Calculated properties

Crystal  Symmetry  Case  Method  Result
Ta₅Ru  P4/mmm  Mn-for-Ru substitution, 1 in every 4 substituted  r2SCAN  DOS near EF (about ±0.4 eV) 0.740 states/eV per atom
Y₂Co₄Si₃P  P4mm  neutral Y vacancy (next to 8 Co, 4 P and 4 Si), 40 atoms per supercell, pure elements as reference  PBEsol  E_form 4.5 eV